Computed values

r2SCAN meta-GGA predicts that a single As vacancy near where HfO2 meets the In-terminated (001) face of InAs (d = 5.0 Å from interface 1 on the InAs side, upper InAs (001) face with cation termination contacting HfO2, 4×In coordination) (remark: one site in one model; one charge is only metastable; the same calculation in HSE06 missed its lab check) has a Fermi level position above the InAs VBM where the stable charge state changes between +3 and +2 of 0.13 eV, a Fermi level position above the InAs VBM where the stable charge state changes between +3 and +1 of -0.15 eV, a Fermi level position above the InAs VBM where the stable charge state changes between +2 and +1 of -0.43 eV, a Fermi level position above the InAs VBM where the stable charge state changes between +1 and 0 of 0.54 eV, a Fermi level position above the InAs VBM where the stable charge state changes between +1 and -1 of 0.41 eV and a Fermi level position above the InAs VBM where the stable charge state changes between 0 and -1 of 0.28 eV.

HSE06 hybrid DFT predicts that a single As vacancy near where Al2O3 meets the In-terminated (001) face of InAs (8.2 Å into the InAs from interface 2, the lower cation-terminated (001) face of InAs against Al2O3, at a site bonded to 4 In) (remark: one site in one model; one charge is only metastable; a charge may be bound only by the small cell; this method missed its lab check) has a Fermi level position above the InAs VBM where the stable charge state changes between -1 and -2 of 1.18 eV, a thermodynamic transition level (-1/-2), energy below the conduction band edge of InAs of -0.93 eV, a (-1/-2) charge transition level above the VBM of amorphous Al2O3 of 2.98 eV and an E_CBM(a-Al2O3) − ε(-1/-2) of 2.46 eV.